Simulation summary

Calculations on Cu₂GeSe₃ (Cc, #9) (temperature: 300) with Boltzmann equation in PET-MAD, on a structure that the potential relaxed and DFT didn't yield a mean frequency-normalised phonon linewidth at 300 K from MLIP-based Boltzmann transport of 3.66 %, a τ_4ph⁻¹/τ_tot⁻¹ for heat-carrying phonons at T = 300 K (machine-learned potential, Boltzmann equation) of 14.6 % and a Λ at κ_cum/κL = 0.5 (MLP-based phonon BTE, 300 K) of 80.4 nm.